Simulation summary

With G0W0@ωB97X-D3(BJ)//ωB97X-D3(BJ), we obtain for gaseous MgI(NH2) (name: amidoiodomagnesium) a binding energy of the occupied level numbered 1 from the HOMO, degenerate sets counted once of 9.2 eV.
With G0W0@ωB97X-D3(BJ)//ωB97X-D3(BJ), we obtain for gaseous Ti(NMe2)3 (name: tris(dimethylamido)titanium) (remark: not checked against measurements) a binding energy of the occupied level numbered 1 from the HOMO, degenerate sets counted once of 6.3 eV, a binding energy of the occupied level numbered 2 from the HOMO, degenerate sets counted once of 7.9 eV, a binding energy of the occupied level numbered 3 from the HOMO, degenerate sets counted once of 8.3 eV, a binding energy of the occupied level numbered 4 from the HOMO, degenerate sets counted once of 10.8 eV, a binding energy of the occupied level numbered 5 from the HOMO, degenerate sets counted once of 11.2 eV and a binding energy of the occupied level numbered 6 from the HOMO, degenerate sets counted once of 12.6 eV.